Computed values

| Formula | Space group | System | Theory | Remark | Result | experiment |
|---|---|---|---|---|---|---|
| hexagonal CrSn2 | P6222 | -0.75% (0001) biaxial strain | SevenNet-0 (machine-learned potential) | - | strain energy E_s 0.536 meV per atom; ⟨σ_∥⟩ (tension positive) -0.522 GPa | - |
| monoclinic Sn4GeSiC2 | Pm | +3% strain applied along the [100] axis | r2SCAN | - | distance from tin to the furthest atom in its first coordination sphere 2.926 Å; avg. transverse strain ε_T -0.844 % | - |
| Zr2Si | I4/mcm | +1.5% uniaxial strain along [001] | r2SCAN | - | density of electronic states g(E) within roughly 0.2 eV on either side of the Fermi level 0.510 states/eV per atom; strain energy E_s 2.926 meV per atom; stress along the uniaxial loading direction (positive for tension) 3.099 GPa | - |
| monoclinic HfS3 (hafnium trisulfide) | P21/m | +3% strain applied along the [100] axis | PET-OMAD-S+D3(BJ) (machine-learned potential) | - | average volume per atom 19.2 Å3/atom | - |
| tetragonal Ni3Cu5 | P4mm | - | SevenNet-l3i5 (machine-learned potential) | - | average volume per atom 11.3 Å3/atom | - |
| orthorhombic NiAl3 (nickel trialuminide) | Pmmm | -2.4% (010) biaxial strain | HSE06 | - | theoretical E_g 0.00 eV | unstrained NiAl3 (Pnma): band gap 0 eV (metallic, no gap) |
| monoclinic Ti3Se4 | C2/m | sheared by +3.6% between the [010] and [001] axes | PBEsol+DMFT | - | maximum dynamically screened moment of a d shell in the paramagnetic state 0.498 μB; largest instantaneous d-shell magnetic moment 1.601 μB; quasiparticle mass renormalization 1.393 | - |
| ilmenite cadmium metastannate | - | -2% strain applied along the [11-20] axis | r2SCAN | - | average volume per atom 12.9 Å3/atom | - |
| tetragonal CrPd9Ag2 | P4/mmm | collinear AFM, moments changing sign from one (100) plane to the next | MVS | doubtful | total magnetic moment per atom 0.00 Bohr magnetons per atom | - |
| C7H4Cl2Se | P21/m | - | r2SCAN+D3(BJ)-ATM | - | average volume per atom 13.6 Å3/atom | - |
| orthorhombic NaSe (sodium diselenide) | Cmce | - | HSE03 | - | m_e* 0.41 mₑ | - |
| orthorhombic Cs2BeSi | Cmcm | - | HSE06 | doubtful: it includes the strain energy of another functional's geometry | ΔH_f 0.20 eV atom⁻¹ | - |
| C2N2S2Se | Pnma | - | r2SCAN+D4 | - | m_e* 0.79 mₑ | - |
| trigonal Ce2GeCl2 | P-3m1 | under an applied pressure of 2 GPa | MS1 | - | density of electronic states g(E) within roughly 0.2 eV on either side of the Fermi level 0.818 states/eV per atom; DOS spin polarization near E_F 96.19 %; maximum local spin moment 0.893 μB | - |
| triclinic Cs2Sb2TeSe3 | P1 | - | B3LYP | - | theoretical E_g^dir 2.549 eV | - |
| orthorhombic ZnSnAsP | I212121 | +2.4% strain applied along the [100] axis | HSE06 | - | cell parameter a 5.892 Å; unit-cell parameter b 5.734 Å; lattice parameter c 11.48 Å; volumetric mass density 4.968 g/cc; mean NN distance 2.462 Å; minimum distance from P to its nearest neighbors 2.413 Å | - |